Crystal, Space group, System, Theory, Distance between Sb and its closest neighboring atom at the core [Å], net charge of Sb at the dislocation core from Löwdin population analysis [e], Distance of the lowest-energy site from the dislocation core centre [Å], Excess Voronoi volume of its most stable site in the clean dislocation core [%]
Ta, #229, "substitutional Sb on the Ta site at the 1/2⟨111⟩ 71° mixed dislocation, slip vector 1/2⟨111⟩ on (110), line sense along ⟨111⟩, one defect per 8.5 Å of dislocation length", PBEsol, 2.67, 0.12, 1.4, -4.4